Computed values

HSE06 on r2SCAN+rVV10 geometries run on P21/c monoclinic phase of HfO₂ with Al dopants on 3.12% of cation sites and Ta co-dopants on 3.12%, zero external stress, random alloy modelled by one Hf₃₀AlTaO₆₄ SQS (remark: not checked against measurements) finished: highest occupied level relative to that of the polar Pca2_1 phase, aligned at the anions = 0.02 eV, CBM relative to the polar Pca21 phase's CBM, anion-aligned = -0.04 eV
HSE06 on r2SCAN+rVV10 geometries run on antipolar Pbca ZrO₂ co-doped with 6.25% Gd and 3.12% Ce on the cation sublattice and charge-compensated by 1.56% vacancies on the O sublattice, zero external stress, random alloy modelled by one Zr₂₉Gd₂CeO₆₃ SQS (remark: not checked against measurements; 4f levels left out) finished: highest occupied level relative to that of the polar Pca2_1 phase, aligned at the anions = -0.10 eV, CBM relative to the polar Pca21 phase's CBM, anion-aligned = 0.20 eV
HSE06 on r2SCAN+rVV10 geometries run on tetragonal Hf₀.₅Zr₀.₅O₂ (P42/nmc) whose cation sites are 3.12% La and 3.12% Al and whose O sites are 1.56% vacant for charge compensation, zero external stress, random alloy modelled by one Hf₁₅Zr₁₅LaAlO₆₃ SQS (remark: not checked against measurements; the tetragonal cell is distorted, and is tetragonal only on average) finished: highest occupied level relative to that of the polar Pca2_1 phase, aligned at the anions = -0.06 eV, CBM relative to the polar Pca21 phase's CBM, anion-aligned = 0.54 eV
HSE06 on r2SCAN+rVV10 geometries run on Ti-substituted Pbca HfO₂ (antipolar orthorhombic), Ti/(all cations) = 25%, zero external stress, random alloy modelled by one Hf₂₄Ti₈O₆₄ SQS (remark: not checked against measurements) finished: highest occupied level relative to that of the polar Pca2_1 phase, aligned at the anions = -0.09 eV, CBM relative to the polar Pca21 phase's CBM, anion-aligned = -0.17 eV
HSE06 on r2SCAN+rVV10 geometries run on monoclinic (P21/c) HfO2 with Sr on 6.25% of the cation sites and compensating vacancies on 3.12% of the O sites, stress-free, one quasi-random Hf30Sr2O62 cell (remark: not checked against measurements) finished: highest occupied level relative to that of the polar Pca2_1 phase, aligned at the anions = 0.07 eV, CBM relative to the polar Pca21 phase's CBM, anion-aligned = -0.04 eV
HSE06 on r2SCAN+rVV10 geometries run on P21/c monoclinic phase of Hf₀.₅Zr₀.₅O₂ with Y dopants on 12.5% of cation sites and Nb co-dopants on 12.5%, zero external stress, random alloy modelled by one Hf₁₂Zr₁₂Y₄Nb₄O₆₄ SQS (remark: not checked against measurements) finished: highest occupied level relative to that of the polar Pca2_1 phase, aligned at the anions = -0.01 eV, CBM relative to the polar Pca21 phase's CBM, anion-aligned = -0.18 eV
HSE06 on r2SCAN+rVV10 geometries run on orthorhombic Pbca (antipolar) ZrO₂ doped with Sn at a 3.12% cation-site fraction and made O-deficient by uncompensated vacancies on 1.56% of O sites, zero external stress, random alloy modelled by one Zr₃₁SnO₆₃ SQS (remark: not checked against measurements) finished: highest occupied level relative to that of the polar Pca2_1 phase, aligned at the anions = 0.04 eV, CBM relative to the polar Pca21 phase's CBM, anion-aligned = -0.04 eV
HSE06 on r2SCAN+rVV10 geometries run on Ce-substituted Pbca HfO₂ (antipolar orthorhombic), Ce/(all cations) = 37.5%, zero external stress, random alloy modelled by one Hf₂₀Ce₁₂O₆₄ SQS (remark: not checked against measurements; the polar phase is strongly distorted) finished: highest occupied level relative to that of the polar Pca2_1 phase, aligned at the anions = -0.04 eV, CBM relative to the polar Pca21 phase's CBM, anion-aligned = -0.04 eV
HSE06 on r2SCAN+rVV10 geometries run on t-phase ZrO₂ (space group P42/nmc) with 6.25 cation% Y and 6.25 cation% Ta, zero external stress, random alloy modelled by one Zr₂₈Y₂Ta₂O₆₄ SQS (remark: not checked against measurements) finished: highest occupied level relative to that of the polar Pca2_1 phase, aligned at the anions = -0.16 eV, CBM relative to the polar Pca21 phase's CBM, anion-aligned = 0.08 eV
HSE06 on r2SCAN+rVV10 geometries run on non-polar orthorhombic (Pbcn) HfO2 with Y on 3.12% of the cation sites and Ta on 3.12% of the cation sites, stress-free, one quasi-random Hf30YTaO64 cell (remark: not checked against measurements) finished: highest occupied level relative to that of the polar Pca2_1 phase, aligned at the anions = -0.38 eV, CBM relative to the polar Pca21 phase's CBM, anion-aligned = 0.24 eV
HSE06 on r2SCAN+rVV10 geometries run on Ti-substituted Pbca ZrO₂ (antipolar orthorhombic), Ti/(all cations) = 18.8%, zero external stress, random alloy modelled by one Zr₂₆Ti₆O₆₄ SQS (remark: not checked against measurements) finished: highest occupied level relative to that of the polar Pca2_1 phase, aligned at the anions = -0.07 eV, CBM relative to the polar Pca21 phase's CBM, anion-aligned = -0.20 eV
HSE06 on r2SCAN+rVV10 geometries run on t-phase Hf₀.₅Zr₀.₅O₂ (space group P42/nmc) with 6.25 cation% Ca and 6.25 cation% W, zero external stress, random alloy modelled by one Hf₁₄Zr₁₄Ca₂W₂O₆₄ SQS (remark: not checked against measurements; the tetragonal cell is distorted, and is tetragonal only on average) finished: highest occupied level relative to that of the polar Pca2_1 phase, aligned at the anions = -0.09 eV, CBM relative to the polar Pca21 phase's CBM, anion-aligned = 0.22 eV
HSE06 on r2SCAN+rVV10 geometries run on non-polar orthorhombic (Pbcn) Hf0.5Zr0.5O2 with Sc on 3.12% of the cation sites and Ta on 3.12% of the cation sites, stress-free, one quasi-random Hf15Zr15ScTaO64 cell (remark: not checked against measurements) finished: highest occupied level relative to that of the polar Pca2_1 phase, aligned at the anions = -0.40 eV, CBM relative to the polar Pca21 phase's CBM, anion-aligned = 0.16 eV
HSE06 on r2SCAN+rVV10 geometries run on ZrO₂:Ga,F (P21/c monoclinic) with 3.12% cation-site Ga and 1.56% anion-site F, zero external stress, random alloy modelled by one Zr₃₁GaO₆₃F SQS (remark: not checked against measurements) finished: highest occupied level relative to that of the polar Pca2_1 phase, aligned at the anions = 0.03 eV, CBM relative to the polar Pca21 phase's CBM, anion-aligned = -0.34 eV
HSE06 on r2SCAN+rVV10 geometries run on beryllium-doped o-Hf₀.₅Zr₀.₅O₂ (Pbcn), dopant content 3.12% of cation sites, compensating oxygen-vacancy content 1.56% of oxygen sites, zero external stress, random alloy modelled by one Zr₁₆Hf₁₅BeO₆₃ SQS (remark: not checked against measurements) finished: highest occupied level relative to that of the polar Pca2_1 phase, aligned at the anions = -0.24 eV, CBM relative to the polar Pca21 phase's CBM, anion-aligned = 0.03 eV
HSE06 on r2SCAN+rVV10 geometries run on Pbcn-phase HfO₂ with Ti substituting 9.38% of the cations, zero external stress, random alloy modelled by one Hf₂₉Ti₃O₆₄ SQS (remark: not checked against measurements) finished: highest occupied level relative to that of the polar Pca2_1 phase, aligned at the anions = -0.37 eV, CBM relative to the polar Pca21 phase's CBM, anion-aligned = 0.24 eV
HSE06 on r2SCAN+rVV10 geometries run on m-phase Hf₀.₅Zr₀.₅O₂ (P21/c) with a titanium content of 9.38% of all cations, zero external stress, random alloy modelled by one Zr₁₅Hf₁₄Ti₃O₆₄ SQS (remark: not checked against measurements) finished: highest occupied level relative to that of the polar Pca2_1 phase, aligned at the anions = 0.04 eV, CBM relative to the polar Pca21 phase's CBM, anion-aligned = -0.03 eV
HSE06 on r2SCAN+rVV10 geometries run on O-deficient Ge-doped monoclinic Hf₀.₅Zr₀.₅O₂ (P21/c), 6.25% of cations replaced by Ge and 3.12% of O sites vacant without charge compensation, zero external stress, random alloy modelled by one Hf₁₅Zr₁₅Ge₂O₆₂ SQS (remark: not checked against measurements) finished: highest occupied level relative to that of the polar Pca2_1 phase, aligned at the anions = 0.23 eV, CBM relative to the polar Pca21 phase's CBM, anion-aligned = -0.17 eV
HSE06 on r2SCAN+rVV10 geometries run on tetragonal ZrO₂ (P42/nmc) whose cation sites are 12.5% Gd and 6.25% Ti and whose O sites are 3.12% vacant for charge compensation, zero external stress, random alloy modelled by one Zr₂₆Gd₄Ti₂O₆₂ SQS (remark: not checked against measurements; the polar phase is strongly distorted; 4f levels left out) finished: highest occupied level relative to that of the polar Pca2_1 phase, aligned at the anions = -0.10 eV, CBM relative to the polar Pca21 phase's CBM, anion-aligned = 0.32 eV
HSE06 on r2SCAN+rVV10 geometries run on P21/c monoclinic phase of ZrO₂ with Ga dopants on 12.5% of cation sites and Ta co-dopants on 12.5%, zero external stress, random alloy modelled by one Zr₂₄Ga₄Ta₄O₆₄ SQS (remark: not checked against measurements) finished: highest occupied level relative to that of the polar Pca2_1 phase, aligned at the anions = -0.01 eV, CBM relative to the polar Pca21 phase's CBM, anion-aligned = -0.30 eV
HSE06 on r2SCAN+rVV10 geometries run on yttrium-doped monoclinic ZrO₂, S.G. P21/c, 6.25% cation-site doping, O-site vacancies 1.56% compensating and 1.56% uncompensated, zero external stress, random alloy modelled by one Zr₃₀Y₂O₆₂ SQS (remark: not checked against measurements) finished: highest occupied level relative to that of the polar Pca2_1 phase, aligned at the anions = -0.14 eV, CBM relative to the polar Pca21 phase's CBM, anion-aligned = 0.05 eV
HSE06 on r2SCAN+rVV10 geometries run on t-Hf₀.₅Zr₀.₅O₂ (space group P42/nmc) with 3.12% Si on cation sites and 1.56% uncompensated V_O per O site, zero external stress, random alloy modelled by one Zr₁₆Hf₁₅SiO₆₃ SQS (remark: not checked against measurements) finished: highest occupied level relative to that of the polar Pca2_1 phase, aligned at the anions = 0.75 eV, CBM relative to the polar Pca21 phase's CBM, anion-aligned = -0.01 eV
HSE06 on r2SCAN+rVV10 geometries run on monoclinic (P21/c) Hf0.5Zr0.5O2 with Mg on 9.38% of the cation sites and compensating vacancies on 4.69% of the O sites, stress-free, one quasi-random Zr15Hf14Mg3O61 cell (remark: not checked against measurements) finished: highest occupied level relative to that of the polar Pca2_1 phase, aligned at the anions = -0.16 eV, CBM relative to the polar Pca21 phase's CBM, anion-aligned = -0.12 eV
HSE06 on r2SCAN+rVV10 geometries run on antipolar orthorhombic (Pbca) ZrO2 with Ce on 12.5% of the cation sites, with the dopants filling adjacent cation planes in turn, normal to the polar phase's c axis, Zr₂₈Ce₄O₆₄ supercell, zero stress (remark: not checked against measurements) finished: highest occupied level relative to that of the polar Pca2_1 phase, aligned at the anions = -0.11 eV, CBM relative to the polar Pca21 phase's CBM, anion-aligned = 0.00 eV